Simulation summary

Compound, Case, Theory, Remark, Intensity-weighted mean harmonic frequency [cm-1]
α-cristobalite SiO₂(101) surface with 4.9 single silanol groups per nm², "band of the bend of CH bonded to two C and Hf (mixed with the C-C stretch of CH bonded to two C and Hf; the 3rd highest in wavenumber of 5 such; 2 modes per cell) at the reacting site after the step O-Hf(C5H5)(NMe2)(OH)* + H2O → O-Hf(C5H5)(OH)2* + HNMe2 (earlier: HfCp(NMe2)3 binds at O-H and loses NMe2 as HNMe2, then H2O replaces the grafted group's NMe2 with OH, releasing HNMe2), 1.6 nm² cell", rev-vdW-DF2, such values missed their lab check in r2SCAN+rVV10; the product may have lower forms, 1005